Simulation summary

Task: estimate the AM05 result for RhPtNi2Cu4 [Fmm2] (remark: doubtful: it includes the strain energy of another functional's geometry).
Answer: enthalpy of mixing ΔH_mix from the Pmm2 end members PtNiCu2 and RhNiCu2 0.815 meV/atom